Calculated properties

crystal  case  functional  remark  net Mo GPC at 100 °C [atoms/nm²]  net Mo GPC at 200 °C [atoms/nm²]  net Mo GPC at 300 °C [atoms/nm²]
thermal (plasma-free) ALD of Mo on Mo(110), MoCl4 + CH3CH(CH3)OH chemistry  doses: 10 Pa for 2 s then 100 Pa for 10 s, with 5 s purges  a mean-field microkinetic model on RPBE//rev-vdW-DF2 (worse than guessing on published processes)  this model missed its lab check; no growth of Mo; that may be false, as this functional puts deposition too far uphill  0.00  0.00  -0.030